First-principles data

1. Ca2Zn3Al [P63/mmc], Au substituting for Zn, 1 in 18: HSE06 density of states within about 0.4 eV of the Fermi level 0.329 states/eV per atom
2. stannite Cu2CdSnSe4, Mn dopant on a Cu site, 1 in 10: r2SCAN (remark: doubtful: the moment doesn't fit the electron count, so bands are partly filled on this k-mesh) calculated gap between filled and empty levels 0.000 eV
3. TiS [P-6m2], N dopant on a S site, 1 in 18: r2SCAN+rVV10 substitution energy 1.49 eV
4. chalcopyrite ZnSnAs2, Ta dopant on a Zn site, 1 in 8: optB88-vdW (remark: doubtful: the moment doesn't fit the electron count, so bands are partly filled on this k-mesh) calculated gap between filled and empty levels 0.000 eV
5. LaIrGe [P6_3/mmc]: PET-OMAD-S (machine-learned potential) (remark: without LO-TO splitting) highest zone-center phonon frequency 219 cm⁻¹
6. La2PdNi3As4 [P-4m2], neutral As-on-Ni antisite (4-fold site), 30-atom cell, from the pure elements: SevenNet-l3i5 (machine-learned potential) formation energy 1.04 eV
7. La2FeAlO6 [R-3], neutral La-on-Fe antisite, 40-atom cell: DD-r2SCANH (remark: not the ground state) calculated widest gap near the Fermi level 3.821 eV, calculated gap between filled and empty levels 3.821 eV, net spin moment of the cell 15 μB, largest spin moment on one atom 4.157 μB
8. LaPt4CuGa2 [C2/m]: r2SCAN calculated band gap 0.00 eV
9. V3Ir(110) [Fm-3m], 10.5 Å film: r2SCAN+rVV10 surface energy 3.33 J/m²
10. Ni3Zn2O8 [C2/m], S dopant on an O site (next to 3 Ni), 6.25% S: PBEsol+DMFT largest lasting moment of a d shell in the paramagnet 0.684 μB, largest instantaneous moment of a d shell 1.297 μB
11. HfSe4 [P4/mcc]: optB88-vdW formation energy -0.79 eV per atom
12. PdZn3 [Pm-3m], (111) surface, 8.8 Å film: r2SCAN mean distance to the nearest neighbour 2.638 Å, distance between the film's outermost nuclei 6.824 Å, shortest distance between two atoms 2.593 Å
13. Ti2HfMoC4 [C2/m]: PBEsol volume 10.5 Å³ per atom
14. K2PbSSe [P-1], neutral missing Se atom, 30-atom cell: HSE06 calculated widest gap near the Fermi level 1.238 eV, calculated gap between filled and empty levels 0.640 eV
15. Nb2Te [P4/nmm], neutral Nb-on-Te antisite, 24-atom cell, Te-rich: rVV10 formation energy 2.60 eV
16. Cu4Sn3Bi [Pmm2]: r2SCAN+SOC density of states within about 0.4 eV of the Fermi level 0.364 states/eV per atom